Calculated properties

## gaseous Lu(OH), name: hydroxolutetium
binary-encounter-Bethe (BEB) theory on Hartree-Fock orbitals with an ωB97M-V threshold results
remark: not checked against measurements; Hartree-Fock's electronic state may differ from DFT's
total ionization cross section at an incident electron energy of 50 eV: 6.73 Å²
total ionization cross section at an incident electron energy of 70 eV: 6.83 Å²
total ionization cross section at an incident electron energy of 100 eV: 6.56 Å²
total ionization cross section at an incident electron energy of 200 eV: 5.37 Å²
total ionization cross section at an incident electron energy of 500 eV: 3.49 Å²
total ionization cross section at an incident electron energy of 1000 eV: 2.31 Å²

## gaseous Ru(CO)4(NH3), name: amminetetracarbonylruthenium
binary-encounter-Bethe (BEB) theory on Hartree-Fock orbitals with an ωB97M-V threshold results
remark: not checked against measurements; Hartree-Fock's electronic state may differ from DFT's
total ionization cross section at an incident electron energy of 50 eV: 16.5 Å²
total ionization cross section at an incident electron energy of 70 eV: 18.3 Å²
total ionization cross section at an incident electron energy of 100 eV: 18.6 Å²
total ionization cross section at an incident electron energy of 200 eV: 15.8 Å²
total ionization cross section at an incident electron energy of 500 eV: 9.77 Å²
total ionization cross section at an incident electron energy of 1000 eV: 6.06 Å²

## gaseous Si(NEt2)2, name: bis(diethylamido)silicon
binary-encounter-Bethe (BEB) theory on Hartree-Fock orbitals with an ωB97M-V threshold results
remark: not checked against measurements
total ionization cross section at an incident electron energy of 50 eV: 27.2 Å²
total ionization cross section at an incident electron energy of 70 eV: 28.8 Å²
total ionization cross section at an incident electron energy of 100 eV: 28.0 Å²
total ionization cross section at an incident electron energy of 200 eV: 22.1 Å²
total ionization cross section at an incident electron energy of 500 eV: 12.9 Å²
total ionization cross section at an incident electron energy of 1000 eV: 7.78 Å²

## gaseous VBr, name: vanadium monobromide
binary-encounter-Bethe (BEB) theory on Hartree-Fock orbitals with an ωB97M-V threshold results
remark: not checked against measurements; its ionization threshold is unsure; Hartree-Fock's electronic state may differ from DFT's
total ionization cross section at an incident electron energy of 50 eV: 8.44 Å²
total ionization cross section at an incident electron energy of 70 eV: 8.38 Å²
total ionization cross section at an incident electron energy of 100 eV: 7.81 Å²
total ionization cross section at an incident electron energy of 200 eV: 5.95 Å²
total ionization cross section at an incident electron energy of 500 eV: 3.44 Å²
total ionization cross section at an incident electron energy of 1000 eV: 2.08 Å²

## gaseous BMe(OEt), name: ethoxo(methyl)boron
binary-encounter-Bethe (BEB) theory on Hartree-Fock orbitals with an ωB97M-V threshold results
remark: not checked against measurements
total ionization cross section at an incident electron energy of 50 eV: 10.7 Å²
total ionization cross section at an incident electron energy of 70 eV: 11.5 Å²
total ionization cross section at an incident electron energy of 100 eV: 11.3 Å²
total ionization cross section at an incident electron energy of 200 eV: 9.09 Å²
total ionization cross section at an incident electron energy of 500 eV: 5.38 Å²
total ionization cross section at an incident electron energy of 1000 eV: 3.27 Å²

## gaseous Ni(NH2), name: amidonickel
binary-encounter-Bethe (BEB) theory on Hartree-Fock orbitals with an ωB97M-V threshold results
remark: not checked against measurements; Hartree-Fock's electronic state may differ from DFT's
total ionization cross section at an incident electron energy of 50 eV: 5.60 Å²
total ionization cross section at an incident electron energy of 70 eV: 5.89 Å²
total ionization cross section at an incident electron energy of 100 eV: 5.81 Å²
total ionization cross section at an incident electron energy of 200 eV: 4.93 Å²
total ionization cross section at an incident electron energy of 500 eV: 3.18 Å²
total ionization cross section at an incident electron energy of 1000 eV: 2.04 Å²

## gaseous TiI, name: titanium monoiodide
binary-encounter-Bethe (BEB) theory on Hartree-Fock orbitals with an ωB97M-V threshold results
remark: not checked against measurements; Hartree-Fock's electronic state may differ from DFT's
total ionization cross section at an incident electron energy of 50 eV: 10.2 Å²
total ionization cross section at an incident electron energy of 70 eV: 9.90 Å²
total ionization cross section at an incident electron energy of 100 eV: 9.01 Å²
total ionization cross section at an incident electron energy of 200 eV: 6.62 Å²
total ionization cross section at an incident electron energy of 500 eV: 3.71 Å²
total ionization cross section at an incident electron energy of 1000 eV: 2.21 Å²

## gaseous Mo(Me-amd), name: (N,N'-dimethylacetamidinato)molybdenum
binary-encounter-Bethe (BEB) theory on Hartree-Fock orbitals with an ωB97M-V threshold results
remark: not checked against measurements; Hartree-Fock's electronic state may differ from DFT's
total ionization cross section at an incident electron energy of 50 eV: 18.8 Å²
total ionization cross section at an incident electron energy of 70 eV: 19.7 Å²
total ionization cross section at an incident electron energy of 100 eV: 19.1 Å²
total ionization cross section at an incident electron energy of 200 eV: 15.2 Å²
total ionization cross section at an incident electron energy of 500 eV: 8.94 Å²
total ionization cross section at an incident electron energy of 1000 eV: 5.43 Å²

## gaseous W(CO)(N2), name: carbonyl(dinitrogen)tungsten
binary-encounter-Bethe (BEB) theory on Hartree-Fock orbitals with an ωB97M-V threshold results
remark: not checked against measurements; Hartree-Fock's electronic state may differ from DFT's; a ground state's spin is unsure
total ionization cross section at an incident electron energy of 50 eV: 10.7 Å²
total ionization cross section at an incident electron energy of 70 eV: 11.4 Å²
total ionization cross section at an incident electron energy of 100 eV: 11.1 Å²
total ionization cross section at an incident electron energy of 200 eV: 9.07 Å²
total ionization cross section at an incident electron energy of 500 eV: 5.46 Å²
total ionization cross section at an incident electron energy of 1000 eV: 3.35 Å²

## gaseous SbI2, name: antimony diiodide
binary-encounter-Bethe (BEB) theory on Hartree-Fock orbitals with an ωB97M-V threshold results
remark: not checked against measurements
total ionization cross section at an incident electron energy of 50 eV: 15.3 Å²
total ionization cross section at an incident electron energy of 70 eV: 14.8 Å²
total ionization cross section at an incident electron energy of 100 eV: 13.3 Å²
total ionization cross section at an incident electron energy of 200 eV: 9.50 Å²
total ionization cross section at an incident electron energy of 500 eV: 5.13 Å²
total ionization cross section at an incident electron energy of 1000 eV: 3.00 Å²

## gaseous Si(OtBu), name: (tert-butoxo)silicon
binary-encounter-Bethe (BEB) theory on Hartree-Fock orbitals with an ωB97M-V threshold results
remark: not checked against measurements
total ionization cross section at an incident electron energy of 50 eV: 14.6 Å²
total ionization cross section at an incident electron energy of 70 eV: 15.4 Å²
total ionization cross section at an incident electron energy of 100 eV: 14.8 Å²
total ionization cross section at an incident electron energy of 200 eV: 11.7 Å²
total ionization cross section at an incident electron energy of 500 eV: 6.81 Å²
total ionization cross section at an incident electron energy of 1000 eV: 4.12 Å²

## gaseous AlCl2(NMe3), name: dichloro(trimethylamine)aluminium
binary-encounter-Bethe (BEB) theory on Hartree-Fock orbitals with an ωB97M-V threshold results
remark: not checked against measurements
total ionization cross section at an incident electron energy of 50 eV: 18.3 Å²
total ionization cross section at an incident electron energy of 70 eV: 19.2 Å²
total ionization cross section at an incident electron energy of 100 eV: 18.5 Å²
total ionization cross section at an incident electron energy of 200 eV: 14.4 Å²
total ionization cross section at an incident electron energy of 500 eV: 8.29 Å²
total ionization cross section at an incident electron energy of 1000 eV: 4.99 Å²

## gaseous MgH(tBu), name: (tert-butyl)hydridomagnesium
binary-encounter-Bethe (BEB) theory on Hartree-Fock orbitals with an ωB97M-V threshold results
remark: not checked against measurements
total ionization cross section at an incident electron energy of 50 eV: 14.3 Å²
total ionization cross section at an incident electron energy of 70 eV: 14.7 Å²
total ionization cross section at an incident electron energy of 100 eV: 13.9 Å²
total ionization cross section at an incident electron energy of 200 eV: 10.7 Å²
total ionization cross section at an incident electron energy of 500 eV: 6.08 Å²
total ionization cross section at an incident electron energy of 1000 eV: 3.65 Å²

## gaseous WMe, name: methyltungsten
binary-encounter-Bethe (BEB) theory on Hartree-Fock orbitals with an ωB97M-V threshold results
remark: not checked against measurements; Hartree-Fock's electronic state may differ from DFT's
total ionization cross section at an incident electron energy of 50 eV: 9.82 Å²
total ionization cross section at an incident electron energy of 70 eV: 9.88 Å²
total ionization cross section at an incident electron energy of 100 eV: 9.29 Å²
total ionization cross section at an incident electron energy of 200 eV: 7.10 Å²
total ionization cross section at an incident electron energy of 500 eV: 4.07 Å²
total ionization cross section at an incident electron energy of 1000 eV: 2.45 Å²

## gaseous Se(iPr)2, name: diisopropylselenium
binary-encounter-Bethe (BEB) theory on Hartree-Fock orbitals with an ωB97M-V threshold results
remark: not checked against measurements
total ionization cross section at an incident electron energy of 50 eV: 19.6 Å²
total ionization cross section at an incident electron energy of 70 eV: 20.5 Å²
total ionization cross section at an incident electron energy of 100 eV: 19.7 Å²
total ionization cross section at an incident electron energy of 200 eV: 15.3 Å²
total ionization cross section at an incident electron energy of 500 eV: 8.82 Å²
total ionization cross section at an incident electron energy of 1000 eV: 5.31 Å²

## gaseous SnCl(NMe2)2, name: chlorobis(dimethylamido)tin
binary-encounter-Bethe (BEB) theory on Hartree-Fock orbitals with an ωB97M-V threshold results
remark: not checked against measurements; its ionization threshold is unsure
total ionization cross section at an incident electron energy of 50 eV: 21.0 Å²
total ionization cross section at an incident electron energy of 70 eV: 22.1 Å²
total ionization cross section at an incident electron energy of 100 eV: 21.4 Å²
total ionization cross section at an incident electron energy of 200 eV: 16.8 Å²
total ionization cross section at an incident electron energy of 500 eV: 9.75 Å²
total ionization cross section at an incident electron energy of 1000 eV: 5.88 Å²